Computed values

SrTa2Si4O14 [Cm]; a learned potential, harmonic, on a structure that the potential relaxed and DFT didn't; lowest optical phonon at Γ (negative if imaginary) by a learned potential 30 cm⁻¹; highest phonon at Γ without the LO shift by a learned potential 1231 cm⁻¹; lowest phonon among the waves that double the cell (negative if imaginary) by a learned potential -43 cm⁻¹; most imaginary phonon (negative, or 0 if there is none) by a learned potential -43 cm⁻¹; top of the phonon spectrum by a learned potential 1296 cm⁻¹
gallium vanadate [P2$_1$2$_1$2$_1$]; a learned potential, harmonic, on a structure that the potential relaxed and DFT didn't; lowest optical phonon at Γ (negative if imaginary) by a learned potential -28 cm⁻¹; highest phonon at Γ without the LO shift by a learned potential 1002 cm⁻¹; lowest phonon among the waves that double the cell (negative if imaginary) by a learned potential -23 cm⁻¹; most imaginary phonon (negative, or 0 if there is none) by a learned potential -28 cm⁻¹; top of the phonon spectrum by a learned potential 1022 cm⁻¹
Ru$_3$Ti$_3$AsP$_2$ [P$\bar{6}$2m]; a learned potential, harmonic, on a structure that the potential relaxed and DFT didn't; lowest optical phonon at Γ (negative if imaginary) by a learned potential 82 cm⁻¹; highest phonon at Γ without the LO shift by a learned potential 408 cm⁻¹; lowest phonon among the waves that double the cell (negative if imaginary) by a learned potential 77 cm⁻¹; most imaginary phonon (negative, or 0 if there is none) by a learned potential 0 cm⁻¹; top of the phonon spectrum by a learned potential 428 cm⁻¹; mean phonon frequency by a learned potential 226 cm⁻¹
Cs$_2$SnCl$_4$ (cesium tin chloride) [Pnma]; a learned potential, harmonic, on a structure that the potential relaxed and DFT didn't; lowest optical phonon at Γ (negative if imaginary) by a learned potential -47 cm⁻¹; highest phonon at Γ without the LO shift by a learned potential 267 cm⁻¹; lowest phonon among the waves that double the cell (negative if imaginary) by a learned potential -47 cm⁻¹; most imaginary phonon (negative, or 0 if there is none) by a learned potential -47 cm⁻¹; top of the phonon spectrum by a learned potential 267 cm⁻¹
intermetallic YPtGa$_6$ [P4/mmm], element: Y; a learned potential, harmonic, on a structure that the potential relaxed and DFT didn't; lowest optical phonon at Γ (negative if imaginary) by a learned potential 33 cm⁻¹; highest phonon at Γ without the LO shift by a learned potential 273 cm⁻¹; lowest phonon among the waves that double the cell (negative if imaginary) by a learned potential -53 cm⁻¹; most imaginary phonon (negative, or 0 if there is none) by a learned potential -53 cm⁻¹; top of the phonon spectrum by a learned potential 279 cm⁻¹
Al$_7$Ge$_2$Si$_5$Se$_6$ [P3m1]; a learned potential, harmonic, on a structure that the potential relaxed and DFT didn't; lowest optical phonon at Γ (negative if imaginary) by a learned potential 14 cm⁻¹; highest phonon at Γ without the LO shift by a learned potential 509 cm⁻¹; lowest phonon among the waves that double the cell (negative if imaginary) by a learned potential 8 cm⁻¹; most imaginary phonon (negative, or 0 if there is none) by a learned potential -89 cm⁻¹; top of the phonon spectrum by a learned potential 509 cm⁻¹
Na3LiBe2F8 [C2/c], element: Na; a learned potential, harmonic, on a structure that the potential relaxed and DFT didn't; lowest optical phonon at Γ (negative if imaginary) by a learned potential 58 cm⁻¹; highest phonon at Γ without the LO shift by a learned potential 948 cm⁻¹; lowest phonon among the waves that double the cell (negative if imaginary) by a learned potential 43 cm⁻¹; most imaginary phonon (negative, or 0 if there is none) by a learned potential 0 cm⁻¹; top of the phonon spectrum by a learned potential 979 cm⁻¹; mean phonon frequency by a learned potential 341 cm⁻¹
iridium monoboride [P$\bar{6}$m2]; a learned potential, harmonic, on a structure that the potential relaxed and DFT didn't; lowest optical phonon at Γ (negative if imaginary) by a learned potential 427 cm⁻¹; highest phonon at Γ without the LO shift by a learned potential 556 cm⁻¹; lowest phonon among the waves that double the cell (negative if imaginary) by a learned potential 82 cm⁻¹; most imaginary phonon (negative, or 0 if there is none) by a learned potential 0 cm⁻¹; top of the phonon spectrum by a learned potential 673 cm⁻¹; mean phonon frequency by a learned potential 331 cm⁻¹
LaO$_3$ [Cmcm]; a learned potential, harmonic, on a structure that the potential relaxed and DFT didn't; lowest optical phonon at Γ (negative if imaginary) by a learned potential -454 cm⁻¹; highest phonon at Γ without the LO shift by a learned potential 1184 cm⁻¹; lowest phonon among the waves that double the cell (negative if imaginary) by a learned potential -464 cm⁻¹; most imaginary phonon (negative, or 0 if there is none) by a learned potential -464 cm⁻¹; top of the phonon spectrum by a learned potential 1184 cm⁻¹
CuNOF$_4$ [P$\bar{1}$]; a learned potential, harmonic, on a structure that the potential relaxed and DFT didn't; lowest optical phonon at Γ (negative if imaginary) by a learned potential 50 cm⁻¹; highest phonon at Γ without the LO shift by a learned potential 2349 cm⁻¹; lowest phonon among the waves that double the cell (negative if imaginary) by a learned potential 30 cm⁻¹; most imaginary phonon (negative, or 0 if there is none) by a learned potential 0 cm⁻¹; top of the phonon spectrum by a learned potential 2356 cm⁻¹; mean phonon frequency by a learned potential 374 cm⁻¹
AgSb$_3$ (silver antimonide) [P4/mmm]; a learned potential, harmonic, on a structure that the potential relaxed and DFT didn't; lowest optical phonon at Γ (negative if imaginary) by a learned potential 2 cm⁻¹; highest phonon at Γ without the LO shift by a learned potential 101 cm⁻¹; lowest phonon among the waves that double the cell (negative if imaginary) by a learned potential -107 cm⁻¹; most imaginary phonon (negative, or 0 if there is none) by a learned potential -107 cm⁻¹; top of the phonon spectrum by a learned potential 146 cm⁻¹
MoTeO6 [R-3]; a learned potential, harmonic, on a structure that the potential relaxed and DFT didn't; lowest optical phonon at Γ (negative if imaginary) by a learned potential 123 cm⁻¹; highest phonon at Γ without the LO shift by a learned potential 954 cm⁻¹; lowest phonon among the waves that double the cell (negative if imaginary) by a learned potential 54 cm⁻¹; most imaginary phonon (negative, or 0 if there is none) by a learned potential 0 cm⁻¹; top of the phonon spectrum by a learned potential 964 cm⁻¹; mean phonon frequency by a learned potential 408 cm⁻¹